Simulation summary

formula & system & theory & remark & log10 of the equilibrium fractional coverage by the intact molecule, ignoring reactions (250 °C) \\
\hline
amorphous Al2O3 with 7.2 OH per nm² & bis(tert-butylimido)bis(dimethylamido)molybdenum adsorbed on a full inhibitor layer of aniline (bound by aniline + OH* → C6H6N* + H2O; 4.5 per nm²), 1.11 nm² cell, gas at 10 Pa & transition-state theory on r²SCAN+rVV10 & not checked against measurements; crowded by its periodic images; one patch of a glass that a learned potential made; the slab has a lower form; with estimated vibrations & -8.9 \\
clean Mo(110) & bis(tert-butylimido)bis(dimethylamido)molybdenum adsorbed on a full inhibitor layer of ethanol (bound by EtOH → C2H5O* + ½ H2; 5.9 per nm²), 1.54 nm² supercell, gas pressure 10 Pa & transition-state theory on r²SCAN+rVV10 & not checked against measurements; with estimated vibrations & -9.3 \\
clean TiN(100) & Mo(C6H6)2 adsorbed on a full inhibitor layer of butanethiol (bound by BuSH → C4H9S* + ½ H2; 5.6 per nm²), less one molecule per cell,, 1.78 nm² supercell, gas pressure 10 Pa & transition-state theory on r²SCAN+rVV10 & not checked against measurements; a structure isn't fully relaxed; the reference layer relaxed to a lower form; with estimated vibrations & -7.6 \\
methylated a-SiO$_{2}$ representing SiOCH, with surface densities of 2.8 nm⁻² for Si-CH$_{3}$ and 1.4 nm⁻² for OH & bis(2,4-dimethylpentadienyl)ruthenium adsorbed on a full inhibitor layer of acetic acid (bound by AcOH + OH* → C2H3O2* + H2O; 0.7 per nm²), 1.45 nm² supercell, gas pressure 10 Pa & transition-state theory on HSE06-D3(BJ)//r²SCAN+rVV10 & not checked against measurements; one patch of a glass that a learned potential made; the slab may have a lower form; with estimated vibrations & -8.9 \\
clean Ru(0001) & tetrakis(tert-butoxo)hafnium adsorbed on a full inhibitor layer of acetic acid (bound by AcOH → C2H3O2* + ½ H2; 7.6 per nm²), less one molecule per cell,, 1.57 nm² supercell, gas pressure 10 Pa & transition-state theory on r²SCAN+rVV10 & not checked against measurements; with estimated vibrations & -10.6 \\
clean Cu(111) & tricarbonyl(trimethylenemethane)ruthenium adsorbed on a full inhibitor layer of 1,3-dimethylimidazol-2-ylidene (bound by IMe → C5H7N2* + ½ H2; 3.4 per nm²), less one molecule per cell,, 1.48 nm² supercell, gas pressure 10 Pa & transition-state theory on r²SCAN+rVV10 & not checked against measurements; with estimated vibrations & -8.9 \\
amorphous HfO$_{2}$ surface with an OH density of 6.7 nm⁻² & bis(ethylcyclopentadienyl)ruthenium adsorbed on a full inhibitor layer of butylphosphonic acid (bound by BuPO3H2 + OH* → PC4H10O3* + H2O; 3.3 per nm²), less one molecule per cell,, 1.19 nm² supercell, gas pressure 10 Pa & transition-state theory on optB88-vdW//r²SCAN+rVV10 & not checked against measurements; one patch of a glass that a learned potential made; with estimated vibrations & -0.1 \\
amorphous Si3N4 with 4.3 NH2 and 4.3 NH per nm² & (benzene)(1,3-cyclohexadiene)ruthenium adsorbed, 1.16 nm² cell, gas at 10 Pa & transition-state theory on HSE06-D3(BJ)//r²SCAN+rVV10 & not checked against measurements; one patch of a glass that a learned potential made; the slab has a lower form & -5.0 \\